Relaxed structures from a DFT study of Ca on Al's site next to La on Al's site in Al2O3 (R-3c)

They can include metastable forms and reference structures, such as a clean host or a free molecule. Learned potentials proposed many of the starting structures, and made any amorphous part.

A periodic cell (Al74CaLaO114, net moment 1 μB), relaxed in HSE06:
190
Lattice="4.7529 10.9763 -4.3267 7.1293 -9.6043 -4.3267 -11.8822 -1.372 -4.3267" pbc="T T T"
O -0.73 -1.479 -11.893
O 1.645 0.121 -11.916
O -0.91 1.378 -11.923
Al -0.002 0.007 -11.059
Al 0.01 -2.737 -10.569
Al -2.364 1.38 -10.567
Al 2.366 1.378 -10.577
O 0.73 -1.262 -9.751
O -1.459 -0.017 -9.76
O 3.3 0.007 -9.757
O 0.718 1.256 -9.753
O 3.129 2.853 -9.769
O -1.65 -5.366 -9.719
O -3.837 -4.091 -9.711
O 0.9 -4.111 -9.721
O -1.64 -2.85 -9.73
O 3.101 -2.851 -9.738
O -4.016 -1.253 -9.746
O 5.47 -1.246 -9.742
O -4.012 1.261 -9.735
O 5.481 1.262 -9.748
O -1.64 2.861 -9.733
O -3.825 4.112 -9.731
O 0.927 4.098 -9.739
O -1.659 5.388 -9.747
Al -4.767 -5.465 -8.878
Al -0.011 -5.493 -8.889
Al -2.374 -1.376 -8.897
Al 2.379 -1.366 -8.923
Al 7.124 -1.301 -8.894
Al -4.737 2.742 -8.889
Al 4.763 2.743 -8.901
Al -2.376 6.862 -8.894
Al 0.002 2.736 -8.817
Al -4.753 -8.211 -8.4
Al -2.379 -4.127 -8.405
Al 2.328 -4.112 -8.412
Al -4.742 -0.005 -8.412
Al -0.003 -0.012 -8.431
Al 4.76 -0.011 -8.435
Al 9.514 0.016 -8.405
Al -2.357 4.127 -8.41
Al 2.387 4.102 -8.426
Al -4.769 8.225 -8.395
O 1.539 2.675 -7.654
O -0.931 -9.602 -7.594
O -3.104 -8.344 -7.597
O -0.739 -6.766 -7.592
O -5.49 -6.749 -7.567
O -3.305 -5.492 -7.567
O 1.438 -5.497 -7.567
O -5.492 -4.241 -7.574
O -0.736 -4.25 -7.568
O 3.988 -4.211 -7.563
O 1.625 -2.653 -7.576
O -3.079 -2.648 -7.566
O 6.395 -2.597 -7.561
O -5.566 -1.446 -7.59
O -0.915 -1.386 -7.573
O 3.837 -1.394 -7.6
O 8.584 -1.326 -7.554
O 1.675 -0.152 -7.635
O -3.105 -0.134 -7.579
O 6.401 -0.095 -7.58
O -0.789 1.432 -7.63
O -5.436 1.504 -7.571
O 4.076 1.476 -7.599
O 8.788 1.499 -7.577
O 6.217 2.748 -7.569
O -3.306 2.756 -7.588
O -5.475 4.01 -7.558
O 4.044 4.012 -7.592
O 8.789 4.009 -7.57
O -0.716 4.077 -7.613
O -7.838 5.613 -7.556
O -3.107 5.607 -7.568
O 1.66 5.616 -7.599
O -0.938 6.888 -7.584
O -3.113 8.133 -7.585
O -7.482 -0.128 -7.532
O -5.667 6.856 -7.545
Al 2.475 1.33 -6.797
Al -2.425 1.356 -6.778
Al 0.005 5.551 -6.774
Al -7.126 -6.862 -6.718
Al -2.382 -6.866 -6.732
Al 2.353 -6.856 -6.705
Al -4.716 -2.785 -6.731
Al -0.026 -2.781 -6.727
Al 4.75 -2.735 -6.728
Al 9.524 -2.674 -6.708
Al -7.058 1.402 -6.706
Al 7.139 1.384 -6.731
Al -4.754 5.492 -6.723
Al 4.758 5.485 -6.725
Al -2.381 9.613 -6.741
Al -2.371 -1.381 -6.253
Al 2.338 -1.439 -6.296
Al -9.554 2.819 -6.26
Al -2.379 6.868 -6.253
Al 2.369 -9.58 -6.244
Al -4.756 -5.515 -6.238
Al -0.01 -5.512 -6.249
Al 4.71 -5.478 -6.24
Al -7.07 -1.37 -6.228
Al 7.135 -1.359 -6.249
Al -4.734 2.745 -6.24
Al 4.75 2.761 -6.247
Al 7.133 6.828 -6.242
Al 2.368 6.88 -6.243
La 0.09 2.665 -5.681
O -8.788 -1.465 -5.463
O 3.201 0.019 -5.543
O -8.627 1.355 -5.506
O 3.067 2.7 -5.488
O 3.104 -8.114 -5.392
O 0.922 -6.868 -5.41
O 5.666 -6.85 -5.424
O -1.652 -5.612 -5.419
O 3.091 -5.598 -5.388
O 7.827 -5.575 -5.383
O 0.717 -4.062 -5.396
O -8.775 -4.016 -5.405
O -4.033 -4.022 -5.413
O 5.474 -4.006 -5.422
O -1.472 -2.775 -5.417
O 3.288 -2.76 -5.41
O -6.201 -2.749 -5.407
O 0.712 -1.617 -5.406
O -4.01 -1.502 -5.395
O 5.479 -1.486 -5.411
O -1.623 0.126 -5.42
O 1.22 0.816 -5.435
O -3.912 1.299 -5.422
O 5.692 1.372 -5.424
O -6.404 2.63 -5.406
O -2.041 2.656 -5.391
O 5.49 4.228 -5.398
O -4.082 4.258 -5.393
O 0.921 4.619 -5.401
O -1.451 5.497 -5.414
O 3.358 5.55 -5.401
O 5.505 6.751 -5.389
O 0.704 6.901 -5.434
O 3.097 8.356 -5.392
O 0.925 9.652 -5.404
O -6.398 0.11 -5.342
Al 4.75 -8.226 -4.56
Al -2.388 -4.134 -4.57
Al 2.367 -4.132 -4.553
Al -9.505 0.004 -4.57
Al 2.474 4.215 -4.555
Al -0.025 -0.21 -4.499
Al -4.766 -0.033 -4.55
Al 4.85 -0.006 -4.525
Al -2.465 4.194 -4.535
Al 4.741 8.212 -4.539
Al 2.381 -6.867 -4.071
Al -0.01 -2.821 -4.078
Al -4.751 -2.742 -4.092
Al 4.738 -2.747 -4.085
Al -7.115 1.363 -4.074
Al -2.462 1.383 -4.091
Al 4.791 5.51 -4.08
Al 0.046 5.602 -4.081
Ca 2.42 1.357 -3.623
O -0.69 1.322 -3.381
O -3.117 -2.861 -3.251
O -0.83 -1.339 -3.254
O 4.016 -1.249 -3.255
O 1.447 3.16 -3.308
O -0.949 4.141 -3.32
O 3.839 4.12 -3.252
O 1.654 -5.402 -3.227
O -0.928 -4.136 -3.237
O 3.834 -4.122 -3.243
O 1.642 -2.925 -3.228
O -5.477 -1.265 -3.238
O 1.276 -0.312 -3.157
O -3.308 0.006 -3.237
O -5.485 1.265 -3.219
O -3.142 2.869 -3.192
O 1.682 5.516 -3.208
Al 2.378 -1.465 -2.37
Al -2.422 -1.385 -2.396
Al -0.063 2.8 -2.371
Al 0.004 -0.079 -1.87
O 0.743 1.486 -1.159
O -1.643 -0.091 -1.098
O 0.915 -1.416 -1.002

A periodic cell (Al74CaLaO114, charge -1), relaxed in HSE06:
190
Lattice="4.7529 10.9763 -4.3267 7.1293 -9.6043 -4.3267 -11.8822 -1.372 -4.3267" pbc="T T T"
O -0.731 -1.477 -11.892
O 1.642 0.12 -11.912
O -0.913 1.377 -11.918
Al -0.001 0.006 -11.05
Al 0.012 -2.732 -10.567
Al -2.36 1.381 -10.566
Al 2.365 1.375 -10.574
O -1.458 -0.019 -9.763
O 3.298 0.004 -9.756
O 3.127 2.855 -9.773
O -1.664 5.394 -9.754
O -1.646 -5.367 -9.716
O -3.826 -4.096 -9.709
O 0.897 -4.108 -9.72
O 3.1 -2.856 -9.743
O -1.637 -2.849 -9.727
O -4.01 -1.255 -9.749
O 0.732 -1.263 -9.744
O 5.47 -1.245 -9.745
O -4.005 1.265 -9.737
O 0.718 1.255 -9.75
O 5.479 1.262 -9.744
O -1.64 2.868 -9.739
O -3.827 4.114 -9.733
O 0.927 4.1 -9.741
Al -4.762 -5.47 -8.88
Al -0.009 -5.493 -8.887
Al -2.372 -1.371 -8.895
Al 2.383 -1.374 -8.903
Al 7.117 -1.296 -8.894
Al -4.739 2.739 -8.892
Al 4.755 2.741 -8.898
Al -2.38 6.866 -8.898
Al 0.005 2.736 -8.807
Al -4.752 -8.218 -8.403
Al -2.374 -4.126 -8.401
Al 2.328 -4.106 -8.407
Al -4.756 -0.009 -8.414
Al 0.006 -0.003 -8.412
Al 4.746 -0.006 -8.419
Al 9.514 0.017 -8.407
Al -2.361 4.129 -8.417
Al 2.383 4.092 -8.417
Al -4.77 8.23 -8.401
O 1.534 2.675 -7.651
O -0.934 -9.605 -7.589
O -3.105 -8.345 -7.593
O -5.486 -6.752 -7.568
O -0.739 -6.761 -7.587
O -3.301 -5.493 -7.566
O 1.437 -5.495 -7.566
O -5.486 -4.248 -7.572
O -0.731 -4.242 -7.565
O 3.993 -4.216 -7.563
O 1.64 -2.651 -7.568
O -3.08 -2.648 -7.565
O 6.403 -2.601 -7.567
O -5.578 -1.448 -7.597
O -0.915 -1.381 -7.567
O 3.852 -1.416 -7.624
O 8.589 -1.328 -7.553
O 1.688 -0.162 -7.633
O -3.116 -0.139 -7.583
O 6.4 -0.095 -7.578
O -0.815 1.438 -7.649
O -5.445 1.505 -7.575
O 4.06 1.489 -7.599
O 8.787 1.5 -7.579
O -3.313 2.756 -7.592
O 6.218 2.75 -7.573
O -5.476 4.014 -7.559
O 4.047 4.023 -7.598
O 8.788 4.01 -7.574
O -0.719 4.098 -7.632
O -7.837 5.616 -7.556
O -3.108 5.607 -7.57
O 1.664 5.623 -7.601
O -0.939 6.89 -7.587
O -3.115 8.131 -7.584
O -7.507 -0.13 -7.536
O -5.668 6.86 -7.546
Al -2.435 1.349 -6.778
Al 0.012 5.56 -6.776
Al -7.125 -6.862 -6.722
Al -2.382 -6.868 -6.727
Al 2.346 -6.857 -6.704
Al -4.723 -2.782 -6.735
Al -0.002 -2.768 -6.723
Al 4.758 -2.735 -6.728
Al 9.529 -2.679 -6.703
Al 2.447 1.294 -6.722
Al -7.072 1.39 -6.712
Al 7.139 1.386 -6.729
Al -4.755 5.494 -6.721
Al 4.759 5.489 -6.726
Al -2.386 9.611 -6.734
Al -7.081 -1.375 -6.257
Al -2.376 -1.383 -6.251
Al 2.387 -1.378 -6.25
Al -9.548 2.806 -6.26
Al 4.744 2.756 -6.258
Al -2.38 6.868 -6.254
Al 2.363 -9.58 -6.245
Al -4.756 -5.514 -6.239
Al -0.013 -5.506 -6.247
Al 4.712 -5.485 -6.239
Al 7.145 -1.365 -6.247
Al -4.742 2.743 -6.241
Al 7.135 6.834 -6.245
Al 2.369 6.882 -6.242
La 0.041 2.717 -5.682
O -8.789 -1.474 -5.452
O 3.301 0.022 -5.54
O 1.059 0.869 -5.506
O -8.619 1.364 -5.479
O 3.071 2.728 -5.5
O 3.1 -8.114 -5.393
O 0.919 -6.867 -5.41
O 5.666 -6.851 -5.422
O -1.652 -5.609 -5.419
O 3.089 -5.597 -5.387
O 7.831 -5.578 -5.383
O 0.72 -4.061 -5.394
O -8.779 -4.016 -5.403
O -4.032 -4.021 -5.413
O 5.481 -4.02 -5.424
O -1.469 -2.771 -5.418
O 3.302 -2.762 -5.406
O -6.204 -2.748 -5.411
O 0.725 -1.616 -5.4
O -4.019 -1.505 -5.397
O 5.517 -1.518 -5.406
O -1.665 0.124 -5.417
O -3.94 1.292 -5.425
O 5.713 1.386 -5.427
O -6.408 2.631 -5.407
O -2.091 2.652 -5.388
O 5.491 4.23 -5.404
O -4.092 4.261 -5.391
O 0.95 4.651 -5.397
O -1.448 5.491 -5.418
O 3.366 5.559 -5.398
O 5.509 6.756 -5.389
O 0.703 6.917 -5.44
O 3.098 8.36 -5.394
O 0.923 9.654 -5.402
O -6.409 0.103 -5.347
Al 4.749 -8.225 -4.56
Al -2.383 -4.131 -4.57
Al 2.369 -4.124 -4.556
Al -9.507 0 -4.578
Al -4.782 -0.037 -4.552
Al 4.825 -0.015 -4.59
Al 2.479 4.214 -4.551
Al -0.02 -0.172 -4.544
Al -2.475 4.192 -4.532
Al 4.743 8.218 -4.54
Al 2.378 -6.864 -4.073
Al -0.007 -2.8 -4.079
Al -4.753 -2.741 -4.096
Al 4.746 -2.746 -4.086
Al -7.128 1.363 -4.081
Al -2.475 1.377 -4.09
Al 4.793 5.513 -4.082
Al 0.056 5.602 -4.084
Ca 2.418 1.31 -3.804
O -0.717 1.323 -3.359
O -3.117 -2.856 -3.254
O -0.834 -1.322 -3.264
O 1.478 3.132 -3.294
O -0.94 4.132 -3.328
O 1.655 -5.398 -3.227
O -0.924 -4.125 -3.236
O 3.836 -4.123 -3.245
O 1.644 -2.92 -3.227
O -5.484 -1.267 -3.238
O 4.019 -1.263 -3.245
O 1.274 -0.298 -3.161
O -3.323 0.005 -3.234
O -5.497 1.264 -3.218
O -3.15 2.868 -3.185
O 3.846 4.127 -3.248
O 1.685 5.511 -3.2
Al 2.376 -1.452 -2.374
Al -2.421 -1.38 -2.401
Al -0.05 2.788 -2.376
Al -0.004 -0.068 -1.894
O -1.647 -0.092 -1.097
O 0.733 1.485 -1.143
O 0.909 -1.41 -1.008

A periodic cell (Al74CaLaO114, net moment 1 μB), relaxed in DD-r2SCAN (32.2% exact exchange):
190
Lattice="4.7188 10.8976 -4.2966 7.0782 -9.5354 -4.2966 -11.797 -1.3622 -4.2966" pbc="T T T"
O -0.724 -1.467 -11.812
O 1.634 0.12 -11.836
O -0.901 1.368 -11.843
Al -0.001 0.006 -10.984
Al 0.011 -2.717 -10.498
Al -2.346 1.37 -10.497
Al 2.349 1.368 -10.506
O -1.637 -5.327 -9.653
O 0.893 -4.082 -9.656
O -1.626 -2.829 -9.664
O 3.081 -2.831 -9.673
O 0.726 -1.254 -9.685
O -3.985 -1.244 -9.68
O 5.431 -1.237 -9.676
O -1.448 -0.017 -9.695
O 3.276 0.007 -9.691
O 0.714 1.247 -9.688
O -3.982 1.253 -9.669
O 5.442 1.254 -9.681
O -1.627 2.84 -9.668
O 3.107 2.831 -9.703
O -3.797 4.083 -9.665
O 0.921 4.068 -9.674
O -1.647 5.351 -9.682
O -3.81 -4.061 -9.645
Al 2.362 -1.356 -8.863
Al -0.01 -5.454 -8.828
Al -4.732 -5.424 -8.818
Al -2.356 -1.366 -8.836
Al 7.073 -1.29 -8.833
Al -4.702 2.722 -8.829
Al 0.003 2.717 -8.755
Al 4.729 2.723 -8.838
Al -2.358 6.812 -8.834
Al 2.312 -4.083 -8.357
Al -4.706 -0.004 -8.356
Al -0.002 -0.012 -8.375
Al 4.726 -0.012 -8.379
Al 9.446 0.016 -8.35
Al -2.339 4.097 -8.354
Al 2.371 4.073 -8.37
Al -4.719 -8.151 -8.344
Al -2.362 -4.097 -8.349
Al -4.735 8.165 -8.34
O 1.663 -0.151 -7.584
O -0.783 1.42 -7.579
O 1.531 2.655 -7.603
O -0.71 4.05 -7.563
O -0.923 -9.533 -7.544
O -3.081 -8.284 -7.547
O -5.45 -6.7 -7.516
O -0.734 -6.719 -7.542
O -3.28 -5.453 -7.516
O 1.428 -5.458 -7.517
O -5.452 -4.21 -7.523
O -0.731 -4.22 -7.518
O 3.959 -4.18 -7.513
O -3.055 -2.63 -7.515
O 1.612 -2.636 -7.527
O 6.348 -2.578 -7.511
O -5.522 -1.437 -7.538
O -0.907 -1.377 -7.523
O 3.809 -1.383 -7.548
O 8.524 -1.315 -7.503
O -7.42 -0.125 -7.484
O -3.081 -0.133 -7.527
O 6.355 -0.093 -7.529
O -5.395 1.493 -7.52
O 4.047 1.463 -7.545
O 8.726 1.488 -7.526
O -3.281 2.736 -7.537
O 6.174 2.728 -7.518
O -5.435 3.982 -7.508
O 4.015 3.983 -7.54
O 8.727 3.981 -7.52
O -7.782 5.572 -7.506
O -3.084 5.567 -7.517
O 1.649 5.576 -7.549
O -5.625 6.807 -7.494
O -0.93 6.838 -7.533
O -3.091 8.076 -7.535
Al 2.456 1.322 -6.751
Al -7.075 -6.813 -6.672
Al -2.365 -6.817 -6.686
Al 2.337 -6.807 -6.659
Al -4.68 -2.766 -6.685
Al -0.027 -2.763 -6.682
Al 4.716 -2.715 -6.683
Al 9.457 -2.652 -6.662
Al -2.406 1.347 -6.732
Al -7.004 1.394 -6.662
Al 7.089 1.374 -6.685
Al 4.725 5.445 -6.679
Al -4.719 5.453 -6.677
Al 0.008 5.511 -6.729
Al -2.363 9.544 -6.695
Al 2.318 -1.431 -6.257
Al 2.352 -9.512 -6.203
Al -4.722 -5.475 -6.198
Al -0.01 -5.474 -6.209
Al 4.676 -5.438 -6.2
Al -7.016 -1.36 -6.187
Al -2.352 -1.371 -6.212
Al 7.083 -1.349 -6.208
Al -4.699 2.725 -6.199
Al 4.717 2.74 -6.204
Al -9.485 2.802 -6.221
Al -2.361 6.819 -6.213
Al 2.352 6.83 -6.202
Al 7.083 6.778 -6.201
La 0.091 2.646 -5.629
O 3.172 0.016 -5.5
O -8.567 1.343 -5.475
O 3.082 -8.057 -5.357
O 0.915 -6.82 -5.374
O 5.626 -6.8 -5.388
O -1.639 -5.572 -5.384
O 3.07 -5.558 -5.352
O -8.71 -3.987 -5.37
O -4.003 -3.994 -5.377
O 0.713 -4.036 -5.36
O 5.435 -3.977 -5.387
O -1.462 -2.756 -5.382
O -6.156 -2.729 -5.371
O 3.263 -2.74 -5.374
O 0.707 -1.61 -5.372
O -8.724 -1.451 -5.432
O -3.98 -1.491 -5.359
O 5.439 -1.472 -5.376
O -1.605 0.126 -5.384
O 1.234 0.801 -5.39
O -3.886 1.287 -5.387
O 5.653 1.361 -5.388
O -6.357 2.612 -5.37
O -2.032 2.636 -5.355
O 3.047 2.681 -5.448
O -4.053 4.227 -5.357
O 5.452 4.197 -5.362
O 0.921 4.593 -5.367
O -1.44 5.456 -5.378
O 3.336 5.512 -5.365
O 5.468 6.703 -5.353
O 0.7 6.857 -5.399
O 3.076 8.296 -5.357
O 0.918 9.583 -5.367
O 7.772 -5.533 -5.347
O -6.351 0.108 -5.306
Al 4.717 -8.166 -4.529
Al -2.37 -4.105 -4.539
Al 2.35 -4.103 -4.523
Al -0.017 -0.212 -4.471
Al -9.436 0.004 -4.539
Al -4.731 -0.034 -4.519
Al 4.819 -0.005 -4.491
Al -2.449 4.164 -4.505
Al 2.458 4.188 -4.525
Al 4.708 8.153 -4.509
Al -0.009 -2.803 -4.053
Al -4.716 -2.723 -4.066
Al 4.705 -2.727 -4.06
Al -2.445 1.371 -4.065
Al 4.758 5.472 -4.055
Al 0.048 5.564 -4.057
Al 2.365 -6.818 -4.045
Al -7.062 1.353 -4.049
Ca 2.402 1.349 -3.569
O -0.681 1.312 -3.358
O 1.433 3.146 -3.288
O -0.942 4.11 -3.3
O 1.643 -5.365 -3.206
O -0.92 -4.107 -3.216
O 3.808 -4.092 -3.223
O 1.63 -2.906 -3.207
O -3.094 -2.84 -3.231
O -5.438 -1.257 -3.217
O -0.825 -1.331 -3.235
O 3.988 -1.239 -3.234
O -3.283 0.006 -3.217
O -5.445 1.256 -3.198
O -3.119 2.847 -3.171
O 3.813 4.092 -3.231
O 1.671 5.482 -3.187
O 1.266 -0.32 -3.138
Al 2.363 -1.458 -2.355
Al -2.404 -1.375 -2.381
Al -0.063 2.782 -2.353
Al 0.003 -0.08 -1.862
O 0.742 1.474 -1.158
O -1.63 -0.09 -1.093
O 0.909 -1.406 -0.997

A periodic cell (Al74CaLaO114, charge -1), relaxed in DD-r2SCAN (32.2% exact exchange):
190
Lattice="4.7188 10.8976 -4.2966 7.0782 -9.5354 -4.2966 -11.797 -1.3622 -4.2966" pbc="T T T"
O -0.725 -1.467 -11.811
O 1.631 0.118 -11.833
O -0.904 1.366 -11.838
Al 0 0.005 -10.975
Al 0.012 -2.713 -10.496
Al -2.342 1.37 -10.495
Al 2.349 1.365 -10.504
O -1.633 -5.33 -9.651
O 0.89 -4.079 -9.655
O -1.624 -2.828 -9.661
O 3.079 -2.836 -9.678
O 0.728 -1.256 -9.679
O -3.98 -1.247 -9.684
O 5.431 -1.237 -9.68
O -1.447 -0.02 -9.697
O 3.274 0.003 -9.691
O 0.714 1.245 -9.685
O -3.974 1.256 -9.672
O 5.44 1.253 -9.679
O -1.627 2.845 -9.674
O 3.106 2.833 -9.707
O -3.8 4.084 -9.668
O 0.921 4.07 -9.675
O -1.651 5.355 -9.688
O -3.799 -4.067 -9.644
Al -0.008 -5.455 -8.827
Al -4.727 -5.431 -8.82
Al -2.354 -1.361 -8.834
Al 2.367 -1.365 -8.842
Al 7.066 -1.287 -8.833
Al -4.705 2.719 -8.832
Al 4.721 2.72 -8.836
Al -2.362 6.815 -8.837
Al 0.006 2.715 -8.747
Al 2.312 -4.077 -8.352
Al -4.721 -0.01 -8.359
Al 0.008 -0.004 -8.356
Al 4.712 -0.006 -8.363
Al 9.446 0.016 -8.352
Al -2.343 4.098 -8.361
Al 2.366 4.062 -8.361
Al -4.718 -8.159 -8.347
Al -2.356 -4.097 -8.345
Al -4.735 8.17 -8.346
O 3.826 -1.407 -7.573
O 1.677 -0.163 -7.583
O -0.81 1.426 -7.598
O 1.526 2.654 -7.601
O -0.714 4.07 -7.581
O 1.653 5.582 -7.551
O -0.926 -9.537 -7.54
O -3.083 -8.286 -7.544
O -5.447 -6.705 -7.518
O -0.734 -6.714 -7.538
O -3.276 -5.455 -7.516
O 1.428 -5.457 -7.516
O -5.446 -4.218 -7.521
O -0.725 -4.212 -7.515
O 3.964 -4.186 -7.512
O -3.057 -2.631 -7.514
O 1.629 -2.634 -7.518
O 6.357 -2.583 -7.516
O -5.534 -1.44 -7.547
O -0.906 -1.372 -7.517
O 8.528 -1.318 -7.503
O -7.446 -0.127 -7.489
O -3.093 -0.138 -7.532
O 6.354 -0.094 -7.527
O -5.405 1.493 -7.525
O 4.031 1.477 -7.547
O 8.724 1.488 -7.528
O -3.289 2.736 -7.541
O 6.175 2.73 -7.523
O -5.437 3.985 -7.509
O 4.018 3.993 -7.547
O 8.725 3.981 -7.523
O -7.781 5.575 -7.505
O -3.086 5.566 -7.52
O -5.626 6.81 -7.496
O -0.931 6.84 -7.536
O -3.093 8.073 -7.534
Al -7.073 -6.813 -6.676
Al -2.365 -6.82 -6.682
Al 2.329 -6.809 -6.659
Al -4.688 -2.763 -6.689
Al -0.002 -2.75 -6.678
Al 4.724 -2.716 -6.682
Al 9.461 -2.659 -6.657
Al -2.418 1.34 -6.732
Al 2.431 1.282 -6.675
Al -7.02 1.38 -6.668
Al 7.089 1.376 -6.684
Al 4.726 5.449 -6.681
Al -4.72 5.454 -6.676
Al 0.014 5.52 -6.731
Al -2.369 9.541 -6.689
Al 2.346 -9.513 -6.204
Al -4.721 -5.476 -6.198
Al -0.012 -5.468 -6.207
Al 4.679 -5.446 -6.199
Al -7.028 -1.366 -6.217
Al -2.358 -1.374 -6.21
Al 2.369 -1.37 -6.209
Al 7.094 -1.356 -6.206
Al -4.708 2.723 -6.201
Al 4.711 2.734 -6.216
Al -9.478 2.786 -6.22
Al -2.362 6.818 -6.213
Al 2.354 6.832 -6.202
Al 7.085 6.784 -6.205
La 0.043 2.696 -5.632
O 3.281 0.019 -5.502
O 1.055 0.854 -5.469
O 3.048 2.708 -5.462
O 3.079 -8.057 -5.358
O 0.912 -6.819 -5.374
O 5.626 -6.802 -5.386
O -1.639 -5.57 -5.383
O 3.068 -5.558 -5.352
O -8.715 -3.988 -5.368
O -4.002 -3.994 -5.377
O 0.715 -4.035 -5.358
O 5.443 -3.993 -5.389
O -1.459 -2.753 -5.383
O -6.159 -2.73 -5.376
O 3.278 -2.744 -5.371
O 0.72 -1.609 -5.365
O -8.726 -1.462 -5.421
O -3.989 -1.495 -5.361
O 5.479 -1.508 -5.37
O -1.652 0.122 -5.381
O -3.914 1.281 -5.389
O -8.558 1.352 -5.447
O 5.674 1.375 -5.391
O -6.362 2.612 -5.372
O -2.081 2.633 -5.353
O -4.064 4.229 -5.356
O 5.453 4.198 -5.368
O 0.948 4.623 -5.362
O -1.437 5.449 -5.382
O 3.343 5.519 -5.362
O 5.471 6.708 -5.354
O 0.698 6.871 -5.405
O 3.076 8.299 -5.359
O 0.916 9.584 -5.366
O 7.776 -5.538 -5.348
O -6.362 0.1 -5.312
Al 4.793 -0.015 -4.56
Al 4.716 -8.167 -4.53
Al -2.365 -4.103 -4.54
Al 2.353 -4.096 -4.526
Al -0.019 -0.176 -4.515
Al -9.439 -0.001 -4.548
Al -4.748 -0.038 -4.522
Al -2.459 4.161 -4.503
Al 2.462 4.185 -4.521
Al 4.71 8.159 -4.511
Al -0.007 -2.782 -4.053
Al -4.719 -2.722 -4.071
Al 4.713 -2.726 -4.061
Al -7.076 1.352 -4.056
Al -2.459 1.365 -4.065
Al 4.759 5.473 -4.057
Al 0.056 5.564 -4.059
Al 2.362 -6.816 -4.048
Ca 2.401 1.299 -3.768
O -0.711 1.312 -3.337
O 1.464 3.114 -3.275
O -0.933 4.101 -3.307
O 1.644 -5.361 -3.207
O -0.916 -4.097 -3.216
O 3.81 -4.095 -3.225
O 1.632 -2.901 -3.207
O -3.095 -2.836 -3.234
O -5.445 -1.259 -3.218
O -0.83 -1.315 -3.244
O 3.991 -1.255 -3.225
O -3.299 0.004 -3.214
O -5.457 1.254 -3.198
O -3.128 2.845 -3.165
O 3.819 4.097 -3.228
O 1.673 5.474 -3.179
O 1.263 -0.304 -3.143
Al -2.405 -1.371 -2.385
Al 2.359 -1.444 -2.36
Al -0.049 2.768 -2.358
Al -0.005 -0.069 -1.886
O -1.635 -0.091 -1.092
O 0.73 1.473 -1.141
O 0.902 -1.4 -1.004
